Simulation summary

With PBE+D3(BJ), we obtain for Bi2 Br1 Cl1 O2 (Imma, No. 74) a static relative permittivity of 42.